Simulation summary

## lanthanum titanium oxide La₄Ti₃O₁₂ (space group R3̄)
r²SCAN results
net magnetic moment: 0.00 μB/atom

## V-Ni compound VNi₅ (space group P2/m)
r²SCAN results
bulk modulus: 218 GPa

## Ge₂As₂S₆ClF (space group P1̄)
HSE06+D3 results
calculated band gap: 3.33 eV

## gold titanium nitride Au₂Ti₆N₅ (space group R3̄m)
r²SCAN results
bulk modulus: 226 GPa

## yttrium hafnium nitride YHfN (space group R3̄m)
r²SCAN results
density: 8.68 g/cm³
energy above competing phases: 92 meV/atom
cohesive energy: 6.34 eV/atom
states at Fermi level: 0.49 per eV per atom

## Sc₇PbB₁₂Bi (space group P3m1)
r²SCAN+rVV10 results
volume: 12.2 Å³/atom

## Na2Ta5N8 (space group P2/c), (101) surface
r²SCAN results
surface energy: 1.08 J/m2

## LaPrNi8Ru2 (space group Pmma)
r²SCAN results
volume: 14.8 Å³/atom